Simulation summary

r²SCAN gives the (001) surface of DyMnSi (space group Pnma) a surface energy of 1.58 J/m2. VASP (PBEsol with hybrid band edges) predicts that niobium-doped MoS2 containing 20 mol% WS2, with a dopant concentration of 10^20.05 cm⁻³, grown at 1100 °C and anion share 0.5 has a log10 of the holes per cm³ of 18.99, an acceptor level of 0.179 eV, a log10 of the solubility per cm³ of 20.44 and a supersaturation of -0.315 eV. r2SCAN+rVV10 gives TlCu3O2 (space group R-3m, rhombohedral) a net moment of 0.00 μB/atom. VASP (PBE, initial state) predicts that the H2N–Si–NH–Si–OCH3 surface dimer under +1.5% strain has a N 1s shift of -0.53 eV and a Si 2p shift of the right atom of 0.76 eV. r2SCAN+rVV10 gives AgCu3Cl4 (space group P-43m) a net moment of 0.00 μB/atom. r²SCAN predicts that LiRuGe (space group R-3m) has a density of 5.98 g/cm³, a cohesive energy of 4.05 eV/atom and a states at Fermi level of 0.613 per eV per atom. VASP (PBEsol) predicts that lithium-doped ZnTe with a dopant concentration of 10^20.47 cm⁻³, annealed at 450 °C after growth at 1000 °C, an anion share of 0.22 and a hydrogen partial pressure of 10^0 bar has a log10 of the solubility per cm³ of 21.09 and a supersaturation of -0.0980 eV. r²SCAN gives the (10-11) surface of MgF2 (space group P-31m) an ionization energy of 8.95 eV.